{"formula": "YAu5Al2", "sg": "Immm, orthorhombic", "xc": "r²SCAN", "imaginary part of the interband dielectric function at 3 eV": 8.8, "imaginary part of the interband dielectric function at 5 eV": 5.3}
{"formula": "Ba6Sr2NiRh", "sg": "Fm-3m, cubic", "xc": "r²SCAN", "barium 5p occupation number per atom": 6.0, "E_F-referenced center of mass of the occupied Ba 5p partial DOS [eV]": -14.10, "nickel 3d occupation number per atom": 9.2, "E_F-referenced center of mass of the occupied Ni 3d partial DOS [eV]": -1.13, "rhodium 4d occupation number per atom": 9.1, "E_F-referenced center of mass of the occupied Rh 4d partial DOS [eV]": -1.69}
{"formula": "Sr3Ce2UP6", "sg": "C2/m", "xc": "r2SCAN+rVV10", "average Bader charge of Sr [e]": 1.43, "average Bader charge of Ce [e]": 1.73, "average Bader charge of U [e]": 1.86, "average Bader charge of P [e]": -1.60}
{"formula": "LiCuRuF6", "sg": "Pc", "xc": "r²SCAN", "conduction-band effective mass [m_0]": 11.00}
{"formula": "SrIrSn", "sg": "C2/m, monoclinic", "xc": "r²SCAN", "real relative permittivity (n² − k²) at 633 nm": 1.9, "imaginary part of the relative permittivity at 633 nm": 18}
{"formula": "VTe4", "sg": "P4/nbm, tetragonal", "xc": "r2SCAN+rVV10", "ΔE_f [eV atom⁻¹]": -0.22}
{"formula": "C5H3CuIN3S", "sg": "P2_1/c, monoclinic", "xc": "HSE", "computed band gap [eV]": 2.40}
{"formula": "CaBiO3", "sg": "R-3", "xc": "r²SCAN", "CIELAB lightness L*": 50, "redness (a*)": -8, "b*": 0.00, "CIELAB chroma C*": 8}
{"formula": "GdCuSb2", "sg": "P4/nmm, tetragonal", "xc": "r²SCAN", "shortest Cu–Sb distance [Å]": 2.65, "first-neighbor distance r(Sb–Sb) [Å]": 3.03, "shortest Gd–Sb distance [Å]": 3.18}
{"formula": "Pd2HfSn", "sg": "P4/mmm, tetragonal", "xc": "r²SCAN", "Fermi-level density of states g(E_F) in the presence of SOC [per eV per atom]": 0.23}
{"formula": "Au4Zn8Ga", "sg": "Pmm2, orthorhombic", "xc": "r²SCAN", "shortest Au–Zn distance [Å]": 2.61, "shortest Zn–Ga distance [Å]": 2.62, "first-neighbor distance r(Zn–Zn) [Å]": 2.62, "first-neighbor distance r(Au–Au) [Å]": 2.75}
{"formula": "Gd2CF2", "sg": "P-3m1, trigonal", "xc": "r²SCAN", "in-plane (ab) electron effective mass [m_0]": 0.58, "electron effective mass along c [m_0]": 0.99}